Simulation summary

## HfO2 (polar orthorhombic, Pca2_1) co-doped with Gd on 6.25% and Ce on 3.12% of cation sites, with charge-compensating vacancies on 1.56% of the O sublattice, fully relaxed, single Hf29Gd2CeO63 SQS
r²SCAN+rVV10 results
Born effective charge Z* of Gd (average): 4.05 e
Born effective charge Z* of Hf (average): 5.19 e
Born effective charge Z* of Ce (average): 5.24 e
Born effective charge Z* of O (average): -2.60 e

## β-Si3N4(0001) terminated with 6.0 NH2/nm² and 6.0 NH/nm², etch step (*N)SiF3 + HCOOH(g) → *NH + SiF3(OCHO)(g) (HCOOH breaking the last Si-N back bond; once the site has reacted with 2 HF), 1.50 nm^2 surface supercell
r²SCAN+rVV10 results
product-state length of the new N-H bond: 1.01 Å

## dried a-SiO2 with strained, exposed Si atoms and 1.4 free OH groups per nm², N atom (bonded to 2 N) of intact adsorbed benzotriazole, at a coverage of 0.69/nm²
HSE06 ΔSCF on r²SCAN+rVV10 geometries results
remark: its lab check passed, but had no case like this; one small patch, and a learned potential made the glass; the surface is metastable, as it has a lower form; less sure, as electrons probably drifted into a level that the hole pulls down
nitrogen 1s ionisation energy referred to the adsorbate-free surface's vacuum level after calibration against a single measured line: 408.06 eV

## clean TiN(100) surface, MoO2Br2 adsorbed on a full inhibitor layer of butanethiol (bound by BuSH → C4H9S* + ½ H2; 5.6 per nm²), at a gas pressure of 10 Pa, in a 1.78 nm² simulation cell
transition-state theory on r²SCAN+rVV10 results
remark: not checked against measurements; the reference layer relaxed to a lower form; with estimated vibrations
common logarithm of the fraction of sites occupied by the intact molecule at equilibrium at 400 °C, disregarding reactions: -10.9

## dissociation of adsorbed SiF2I into adsorbed SiF2 and an adsorbed I atom on Si-terminated MnP-type RhSi(011) (axes b < a < c)
rev-vdW-DF2 results
remark: not checked against measurements
Δ_rE for separately adsorbed species: -0.46 eV

## the reactant complex of the gas-phase reaction Al(CH3)3 + SiCl(OSiH3)3 → Al(CH3)2Cl + Si(CH3)(OSiH3)3, singlet; second reactant: a molecular model of a chloride; surface modeled: silica
ωB97X-D3(BJ) results
interatomic distance R(Al-C) for the bond cleaved during the reaction: 1.98 Å
MBO of the Al–C bond that breaks in the reaction: 1.03
interatomic distance R(Si-Cl) for the bond cleaved during the reaction: 2.04 Å
MBO of the Si–Cl bond that breaks in the reaction: 1.21
Al–Cl distance (bond formed in the reaction): 4.93 Å
Mayer bond order (MBO) of the Al–Cl bond created during the reaction: 0.00

## α-Al2O3 [R-3c], oxygen self-interstitial (O_i), charge +2, spin 1, about C1 symmetry, nucleus: Al with 6 O at 1.77 to 1.94 Å, 1.87 Å from the atom with the most spin
r²SCAN on HSE06 geometries results
remark: a lower, rearranged state exists; the ground state is unsure; the sign means little, as η is near 1
e²qQ/h of ²⁷Al: 4.81 MHz

## the reaction Al(N(CH3)2)Br2* → Al(N(CH3)2)Br* + Br* on Al/Sc-terminated Al3Sc(111)
r²SCAN+rVV10//rev-vdW-DF2 results
remark: this method puts whole depositions too far uphill
Δ_rE for separately adsorbed species: -0.19 eV

## Ruddlesden-Popper Ba4Zr3O10, stress-free, space group Cmce, the ideal Ruddlesden-Popper cell's axes a ≤ b, single domain at 0 K and fixed strain
GGA-PBEsol results
remark: not checked against measurements; its symmetry isn't settled
b-axis relative permittivity between −1 and +1 MV/cm: 52.7
b-axis polarisation at 1 MV/cm relative to zero field: 4.58 μC/cm²
energy stored per unit volume in a 1 MV/cm field parallel to b: 2.28 J/cm³

## H2Se adsorbed on bare CoSi2(111), ending in a Si-Co-Si trilayer, coverage 0.91 per nm², intact
vdW-DF2 results
remark: at best metastable, as a reacted form is lower in r2SCAN+rVV10
shortest bond length between an Se atom of the adsorbate and an Co atom of the surface: 2.57 Å

## gaseous MoBr4
ωB97M-V//PBE0-D3(BJ) results
broken-symmetry singlet–triplet energy difference, E(BS singlet) − E(triplet): 30.6 kJ/mol

## diamond cubic Si [Fd-3m], Zn on Si's site next to interstitial C, charge -1, spin 1/2, about C2v symmetry, nucleus: Si with 1 C at 1.80 Å and 3 Si at 2.33 to 2.46 Å, 1.8 Å from the atom with the most spin, mean of 2 alike
PBEsol on HSE06 geometries results
remark: a lower, rearranged state exists; the isotropic part lacks core polarization
isotropic HFCC of ²⁹Si: 17.1 MHz
²⁹Si dipolar hyperfine coupling T (A∥ = a_iso + 2T): -0.15 MHz

## uncharged 180° domain wall in a CuInP2S6-type monolayer of CuInP2S6, started between two rows of mobile ions, two walls per 2 cells
GGA-PBEsol results
remark: not checked against measurements; the wall may be at a saddle, and functionals differ widely
domain wall formation energy (< 0 when stripe domains are lower in energy): -3.67 meV/Å
peak polar displacement between the walls normalised to that of the uniformly polarised layer: 1.01

## SiClCH2CHCH2 adsorbed on Ni/Si-terminated NiSi(111)
optB88-vdW//rev-vdW-DF2 results
remark: the same calculation in rev-vdW-DF2 missed its lab check; the surface itself rearranges
E_f (vs. CH4(g), SiH4(g), HCl(g), H2(g)): 0.06 eV

## ligand redistribution Zn(CH3)2(g) + Si2H6(g) → ZnH(CH3)(g) + CH3SiH2SiH3(g)
r²SCAN-D4//ωB97X-D3(BJ) results
remark: not checked against measurements
ΔH_r(T = 298 K): -11.8 kJ/mol

## HfSi [Pnma], hafnium vacancy (V_Hf)
PBEsol + transition-state theory with r²SCAN vibrations results
remark: the same calculation in r2SCAN missed its lab check on diffusion in compounds; a lower path may exist
log10(D_defect,c / cm² s⁻¹) at 300 °C: -36.4

## intermediate complex on the reactant side of the transition state for the gas-phase insertion CuCl + SiCl2 → Cu(SiCl3), spin-zero state
ωB97X-D3(BJ) results
S − ΣS(free reactants) at 298 K, 1 bar: -146.6 J/(mol K)
sum of Hirshfeld charges on the atoms of the first reactant: -0.17 e

## amorphous ternary oxide containing indium and zinc in a mole ratio of 1 to 3, O atom (bonded to 4 Zn; 3.58 Å from the defect) at interstitial H (charge -1; as H on metal; nearest metals Zn at 1.7 Å, Zn at 1.7 Å, In at 2.6 Å, Zn at 2.8 Å and Zn at 3.0 Å)
r2SCAN meta-GGA results
remark: not checked against measurements; a learned potential made the glass; usually not the lowest form at this charge; includes a lasting rearrangement of the glass; without the cell's charged background, about 0.2 eV higher per unit of positive charge; with the core hole its sign may differ
initial-state O 1s core-level binding energy shift relative to the O average in the defect-free film: -0.09 eV
change in the atom's initial-state O 1s binding energy on introducing the defect: 0.17 eV

## the gas-phase dissociation Mo(CO)4(PF3) → Mo(CO)3(PF3) + CO
r²SCAN-D4//ωB97X-D3(BJ) results
remark: not checked against measurements
D_0: 1.78 eV

## polar Pca2₁ Hf0.5Zr0.5O2 with cation-site La and anion-site F fractions of 6.25% and 3.12% respectively, zero pressure, single Hf15Zr15La2O62F2 SQS realization, uniform (no nucleation or domain walls) switching through the tetragonal phase
r²SCAN+rVV10 results
remark: not checked against measurements
ferroelectric switching barrier: 51.3 meV per formula unit
energy difference between the reversed and initial states at fixed dopant positions: 13.8 meV per formula unit
spontaneous polarization P_s (half the switched charge along c): 48.2 μC/cm²

## one Cd atom on free-standing graphene with a 21.8° tilt boundary of pentagons and heptagons
r²SCAN+rVV10 results
remark: this method missed its lab check
E_ads at the most favorable site, referenced to the isolated atom, positive for binding: 0.18 eV
transition-state energy relative to the isolated atom, for passage through the sheet: 9.52 eV
formation energy at the most stable site, referenced to bulk Cd: 1.15 eV
energy at the through-sheet saddle point with respect to bulk cadmium: 10.85 eV
energy of the lowest-energy site referenced to the adatom on the pristine sheet: 0.00 eV
energy relative to an adatom on the pristine sheet at the transition state for passing through: 9.70 eV

## near-interfacial regular In-O bond in model 2 of the amorphous SiO2/InGaZnO4 stack, both layers being amorphous, 0.2 Å into the amorphous SiO2 from interface 2, total charge 0, reaction: In-O + H2O → In-OH + H-O
r2SCAN meta-GGA results
remark: one path at one site in one model; the bonds that change differ from those named; the reactants have a lower arrangement; not checked against measurements
E_a (forward): 0.73 eV
ΔE_rxn: 0.20 eV

## amorphous Si2N2O surface model with NH2, OH and NH groups at respective areal densities of 1.7, 3.4 and 3.4 nm⁻², reaction O-H* + Hf(NEtMe)4 → O-Hf(NEtMe)3* + HNEtMe (Hf(NEtMe)4 = tetrakis(ethylmethylamido)hafnium), at a gas pressure of 10 Pa, in a 1.18 nm² simulation cell
transition-state theory on rev-vdW-DF2//r²SCAN+rVV10 results
remark: this method missed its lab check on sticking probabilities; an upper limit; its edge-sharing tetrahedra may be unusually reactive; no saddle was found; one patch of a glass that a learned potential made; the slab has a lower form
log10 of the reactive sticking coefficient at 250 °C: 0.0

## the reaction Al(CH3)3* → Al(CH3)2* + CH3* on Al/Ni-terminated NiAl(110) precovered with 7.5 CH3 per nm², 0.94 nm² cell
RPBE//rev-vdW-DF2 results
remark: the barrier may be too high, as the path starts above the reactants' lowest state; the saddle has no imaginary mode on a rigid slab; it binds differently on the clean surface
change in transition-state energy from the clean surface, with both energies relative to the gas: 2.12 eV

## conversion of adsorbed C5H4Et and one O adatom into the adsorbates cyclo[C(CH2CH2)CHCHCHCH] and OH on Mo(110)
harmonic transition-state theory on r²SCAN+rVV10//rev-vdW-DF2 results
remark: the same calculation in rev-vdW-DF2 missed its lab check on barriers
lg(k_f/s⁻¹) at 200 °C, site-normalised, unit coverages: -0.4
lg(k_f/s⁻¹) at 300 °C, site-normalised, unit coverages: 1.8
lg(k_f/s⁻¹) at 400 °C, site-normalised, unit coverages: 3.3
log10(k_rev/s⁻¹) at 300 °C, per site at unit coverages: 6.8

## a-Al2O3 on a-InGaZnO4, added C atom (bonded to 1 H at 1.09 Å and 3 O at 1.39 to 1.42 Å; 0.6 Å into the amorphous InGaZnO4 from the interface) at C on O's site with added H (charge +4; spin moment 1 μB; 0.4 Å into the amorphous InGaZnO4 from the interface) in a stack
HSE06 ΔSCF results
remark: atoms' shifts narrowly missed their lab check; one small model of the interface; the mean of any spin-split line; includes a wider rearrangement of the stack; atoms move off their sites; a lower structure may be missing
binding energy (BE) of carbon 1s electrons referred to the top of the valence band of amorphous InGaZnO4, calibrated using one measured line: 287.18 eV

## gas-phase reaction Zr(NMe2)2(OiPr)2 → Zr(NMe2)2(OiPr) + OiPr
a collision-limit estimate on ωB97M(2)//PBE0-D3(BJ) results
remark: not checked against measurements
upper bound on log10(k∞/s⁻¹) at 200 °C: -34.3
upper bound on log10(k∞/s⁻¹) at 300 °C: -24.8
upper bound on log10(k∞/s⁻¹) at 400 °C: -18.2

## bulk InF3 [R-3c], etch reaction InF3(s) + 2 Hacac(g) → InF(acac)2(g) + 2 HF(g)
rev-vdW-DF2//r²SCAN+rVV10 results
remark: only r2SCAN+rVV10 has a lab check's verdict
overall reaction energy per atom removed: 1.89 eV

## gas-phase reaction In(OEt)3 → InH(OEt)2 + MeCHO
PBE0-D3(BJ) results
imaginary frequency of the transition state (absolute value): 698 cm-1
internuclear distance of the partially broken C-H bond in the activated complex: 1.641 Å
internuclear distance of the partially broken In-O bond in the activated complex: 2.213 Å
d(In-H) of the forming bond in the transition state: 1.857 Å

## ceria (CeO2) [Fm-3m], nitrogen substitutional on oxygen (N_O)
r2SCAN meta-GGA results
unpaired-electron count n_unp at a net charge of +5: 0.0
unpaired-electron count n_unp at a net charge of +4: 1
unpaired-electron count n_unp at a net charge of +2: 1
unpaired-electron count n_unp at a net charge of +1: 0.0
unpaired-electron count n_unp at a net charge of -1: 0.0

## amorphous In-Ga-Zn oxide (In:Ga:Zn = 1:4:1), Zn atom (bonded to 4 O; 3.42 Å from the defect) at an O vacancy (charge +2; the missing O was bonded to 1 In and 2 Ga; nearest metals Ga at 2.6 Å, In at 2.7 Å, Ga at 3.1 Å, Ga at 3.3 Å and Zn at 3.4 Å)
HSE06 on r²SCAN geometries results
remark: such values missed their lab check; a learned potential made the glass; includes a lasting rearrangement of the glass
C_Q(⁶⁷Zn): 22.6 MHz

## orthorhombic Pca21 HfO2 in which Y takes 12.5% of the metal sites by filling one adjacent metal plane after another normal to the a axis and 3.12% of the O atoms are removed to balance the charge, stress-free Hf28Y4O62 supercell, uniform polarization switching with interchange of the polar and nonpolar layers
r2SCAN meta-GGA results
remark: the same calculation in r2SCAN+rVV10 missed its lab check; real films switch at far lower fields
forward intrinsic coercive field (maximum-slope estimate from the switching path): 9.9 MV/cm
backward-switching intrinsic E_c, from the steepest gradient of the energy–polarization path: 8.4 MV/cm